Computed values

crystal  system  theory  remark  Si-Cl distance at the transition state (a bond that the reaction forms) [Å]  silicon–chlorine separation in the transition state for the bond that breaks [Å]  TS bond distance of the Si–Si bond cleaved in the reaction [Å]
Si(110), with one H on each top Si atom  etch step (*Si)SiCl3 → *SiCl + SiCl2(g) (SiCl2 leaving; once the site has reacted with 2 HCl), 1.25 nm² cell  r2SCAN+rVV10  other bonds change too  2.64  2.17  2.56